Simulation summary

Compound	System	Theory	Remark	Result
SiO2(101) (α-cristobalite, 4.9 single silanols/nm²)	band of the bend of OH bonded to Hf and Si (one mode per cell) at the reacting site after the step Hf-O-H* + SiH(NMe2)3 → Hf-O-SiH(NMe2)2* + HNMe2 (earlier: HfCl4 binds at O-H and loses Cl as HCl, then H2O replaces the grafted group's Cl with OH, releasing HCl (three times)), 1.6 nm² cell	r2SCAN+rVV10	not checked against measurements; the product may have lower forms	infrared intensity (per cell, field normal to the surface) 11 km/mol
interstitial H at the (011) twin boundary in monoclinic HfO2	charge -1, one solute atom per 1.13 nm²	r²SCAN	not checked against measurements; no finite-size charge correction; the two grains differ in potential	segregation energy from an interstitial site in bulk HfO2 (negative if bound) (most stable site) -0.80 eV